r²SCAN+SOC gives an As_P center in TaRhP (No. 62) (site fraction 1/8) (remark: doubtful: it includes the strain energy of another functional's geometry) a substitution energy of 0.99 eV. DFT-HSE06 gives an O_F center in AgCrTeF2 (No. 10) (site fraction 1/12) (remark: doubtful: it includes the strain energy of another functional's geometry) a substitution energy of 2.35 eV. PET-OMat-S (machine-learned potential) gives a Si_Ge center (5-fold site) in La3Pd4Ge4 (No. 12) (site fraction 1/12) a substitution energy of -0.22 eV. PET-OMat-S (machine-learned potential) predicts that N substituting for S (site 2 of 4) in Hf2S2SeTe (P1) (1 in 8) (remark: doubtful: it includes the strain energy of another functional's geometry) has a substitution energy of 1.01 eV. DFT (LDA) predicts that a Sb_Se center (site 2 of 2) in Zn2SeTe (No. 25) (site fraction 1/6) (remark: doubtful: it includes the strain energy of another functional's geometry) has a substitution energy of 2.07 eV. HSE06+D3(BJ) predicts that Te substituting for Bi (site 1 of 2) in BiS2 (C2/m) (1 in 12) (remark: doubtful: it includes the strain energy of another functional's geometry) has a substitution energy of 2.20 eV. DFT-PBEsol predicts that a Ta_V center in VMo7 (No. 123) (site fraction 1/4) has a substitution energy of -0.01 eV. DFT (LDA) gives an I_Cl center (site 1 of 2) in Bi2STeCl2 (No. 156) (site fraction 1/8) (remark: doubtful: it includes the strain energy of another functional's geometry) a substitution energy of 0.55 eV. DFT-HSE06 predicts that a Hf_Y center in YCo2AlC (No. 63) (site fraction 1/6) (remark: doubtful: it includes the strain energy of another functional's geometry) has a substitution energy of 0.15 eV. PET-OMat-S+D3(BJ) (machine-learned potential) gives an In_Sr center in cubic double perovskite Sr2AlNbO6 (site fraction 1/8) a substitution energy of 5.75 eV. DFT-HSE06 predicts that a W_Ti center in Ti4N5 (No. 87) (site fraction 1/16) (remark: doubtful: it includes the strain energy of another functional's geometry) has a substitution energy of 2.82 eV. HSE06+D3(BJ) gives an As_S center (next to 2 Mo and 1 W) in W2TiMoS8 (No. 25) (site fraction 1/32) (remark: doubtful: it includes the strain energy of another functional's geometry) a substitution energy of 2.33 eV. DFT-HSE06 predicts that a Li_Sn center (next to 3 S and 3 Te) in Pb4Sn3S2Te5 (No. 1) (site fraction 1/6) (remark: doubtful: it includes the strain energy of another functional's geometry) has a substitution energy of -1.07 eV. DFT-HSE06 gives Ag substituting for Ca in CaScAuSe3 (P21/m) (1 in 4) a substitution energy of 4.14 eV. DFT-r2SCAN predicts that a Zr_La center in LaAu3As2 (No. 2) (site fraction 1/4) (remark: doubtful: it includes the strain energy of another functional's geometry) has a substitution energy of 2.62 eV. DFT-r2SCAN predicts that Cl substituting for Br in CaHSBr (P63mc) (1 in 18) has a substitution energy of -0.35 eV. PET-OMat-S (machine-learned potential) predicts that Si substituting for P in Ga2AlN2P (P63mc) (1 in 6) has a substitution energy of 1.36 eV. r²SCAN+rVV10 predicts that a Cu_Pd center (site 1 of 7) in Mo3Pd13 (No. 38) (site fraction 1/26) has a substitution energy of 0.27 eV. DFT-HSE06 gives an As_S center (next to 3 Sn) in ZrSn3S4Se4 (No. 12) (site fraction 1/8) (remark: doubtful: it includes the strain energy of another functional's geometry) a substitution energy of 1.67 eV. PET-OMat-S (machine-learned potential) predicts that As substituting for P in BaIr8P4 (P-1) (1 in 8) has a substitution energy of 1.03 eV. DFT-HSE06 gives a Fe_Al center in sodalite-type Ca4Al6O13 (site fraction 1/12) (remark: doubtful: two programs disagree under PBEsol) a substitution energy of 3.85 eV. vdW-DF-cx gives a Pt_Al center in MgAl2O4 (No. 141) (site fraction 1/8) (remark: doubtful: it includes the strain energy of another functional's geometry) a substitution energy of 7.86 eV. PET-OMat-S+D3(BJ) (machine-learned potential) gives a Ga_Si center (site 1 of 2) in orthorhombic SiAs2 (site fraction 1/16) a substitution energy of 0.01 eV. DFT (LDA) predicts that As substituting for Au in Hf4AuGeN2 (P-6m2) (1 in 4) (remark: doubtful: it includes the strain energy of another functional's geometry) has a substitution energy of -0.29 eV. r²SCAN+rVV10 predicts that a Pb_Tl center (site 1 of 2) in KNaTl2O2 (No. 8) (site fraction 1/12) has a substitution energy of 0.41 eV. OFR2 predicts that a Mn_Ti center in beta-Al2TiO5 (No. 63) (site fraction 1/6) (remark: doubtful: it includes the strain energy of another functional's geometry) has a substitution energy of 4.30 eV. DFT (LDA) gives Bi substituting for Te in CuZn2GaTe4 (I-42m) (1 in 16) (remark: doubtful: it includes the strain energy of another functional's geometry) a substitution energy of 1.41 eV. DFT-HSE06 gives Ag substituting for Cd in CdSnAsSb (Cc) (1 in 8) a substitution energy of 1.09 eV. r²SCAN+D3(BJ) gives a Cd_Sb center in enargite-type Cu3SbS4 (site fraction 1/4) (remark: doubtful: it includes the strain energy of another functional's geometry) a substitution energy of -0.41 eV. DFT-r2SCAN gives an Ag_Pd center (site 2 of 5) in MnPd11 (No. 71) (site fraction 1/33) (remark: not the ground state) a substitution energy of 0.08 eV. PET-OMat-S (machine-learned potential) gives a Hf_Gd center in MgGdAg (No. 157) (site fraction 1/9) (remark: not the ground state) a substitution energy of 1.38 eV. r²SCAN+SOC predicts that a Ge_Ga center in In3Ga2AlAs6 (No. 25) (site fraction 1/4) (remark: doubtful) has a substitution energy of 1.41 eV.